Simulation summary

When a Ge substitutional on N in beta-silicon nitride (charge 0, spin 1/2, on the N site with 3 Si at a mean 1.73 Å, about C3h symmetry, nucleus: N with 3 Si at 1.71 to 1.74 Å, 3.04 Å from the atom with the most spin, mean of 6 alike) is calculated with HSE (remark: this charge is never the stable one), the ¹⁴N principal hyperfine coupling constant (smallest in magnitude) is 4.65 MHz, the nitrogen-14 hyperfine interaction tensor eigenvalue with the middle absolute value is 4.73 MHz, the largest-magnitude principal component of the nitrogen-14 hyperfine interaction is 7.14 MHz and the part of the ¹⁴N hyperfine constant a_iso due to core-electron spin polarization is -0.57 MHz.
We ran r²SCAN+rVV10//rev-vdW-DF2 on acac ligand loss from AlH2(acac)* to give AlH2* and acac* on RhAl(110) with Al/Rh termination (acac: acetylacetonate) (remark: this method puts whole depositions too far uphill) and found that its ΔE_rxn (species adsorbed separately) is 1.64 eV.